Task: estimate the PBEsol result for the point defect As$_\text{P}^{0}$ (site 2 of 2) in rhombohedral Ga$_3$AlP$_2$As$_2$ [R3m] (32-atom supercell).
Answer: average outward breathing displacement of the defect's nearest neighbours 0.056 Å and maximum change in position of a host atom 0.075 Å

Q: What does r2SCAN give for the point defect V$_\text{Cu}^{0}$ (site 3 of 3) in hexagonal SrHfCu$_{10}$ [P6/mmm] (36-atom supercell)?
A: The average outward breathing displacement of the defect's nearest neighbours is 0.086 Å and the maximum change in position of a host atom is 0.304 Å.

Task: estimate the PBE result for the point defect V$_\text{Mg}^{0}$ in trigonal SrMg$_2$N$_2$ [P-3m1] (30-atom supercell).
Answer: average outward breathing displacement of the defect's nearest neighbours 0.215 Å and maximum change in position of a host atom 0.255 Å

Task: estimate the r2SCAN result for a neutral Mg vacancy (site 2 of 2) in Mg2CdZnS4 [R3m] (32-atom cell).
Answer: average outward breathing displacement of the defect's nearest neighbours 0.075 Å and maximum change in position of a host atom 0.099 Å

Task: estimate the PBEsol result for a neutral O vacancy in LiBO2 [I-42d] (32-atom cell).
Answer: average outward breathing displacement of the defect's nearest neighbours -0.142 Å and maximum change in position of a host atom 0.167 Å

Q: What does PBE give for the point defect Si$_\text{Mo}^{0}$ in orthorhombic W$_2$MoSi$_6$ [C222] (36-atom supercell)?
A: The average outward breathing displacement of the defect's nearest neighbours is -0.011 Å and the maximum change in position of a host atom is 0.049 Å.

Task: estimate the PBEsol result for a neutral Sn vacancy in SnSi7 [R3] (32-atom cell).
Answer: average outward breathing displacement of the defect's nearest neighbours -0.512 Å and maximum change in position of a host atom 1.600 Å

Task: estimate the PBEsol result for a neutral Si vacancy (site 1 of 5) in SnGeSi14 [P-42m] (32-atom cell).
Answer: average outward breathing displacement of the defect's nearest neighbours -0.222 Å and maximum change in position of a host atom 0.578 Å